Computed values

DD-PBE0 on HSE06 geometries run on theta-Al2O3, magnesium–vacancy defect pair (Mg_{Al}–V_{O}), charge 0, spin 1/2, on the O site with 3 Al at a mean 1.83 Å and the Al site with 6 O at a mean 1.93 Å, about C1 symmetry, nucleus: Mg with 5 O at 1.95 to 2.10 Å, part of the defect, 3.33 Å from the atom with the most spin (remark: this charge is never the stable one; the isotropic part lacks core polarization) finished: isotropic HFCC of magnesium-25 = -6.97 MHz, anisotropic ²⁵Mg hyperfine coupling constant b (A∥ = a + 2b) = -1.13 MHz
PBEsol on HSE06 geometries run on MgO (space group Fm-3m), nitrogen–nitrogen defect pair (N_{O}–N_{O}), charge +1, spin 1/2, about D2h symmetry, nucleus: Mg with 4 O at 1.95 to 2.20 Å and 2 N at 1.97 Å, 1.97 Å from the atom with the most spin, mean of 2 alike (remark: this charge is never the stable one; the isotropic part lacks core polarization) finished: isotropic HFCC of magnesium-25 = 2.05 MHz, anisotropic ²⁵Mg hyperfine coupling constant b (A∥ = a + 2b) = -0.26 MHz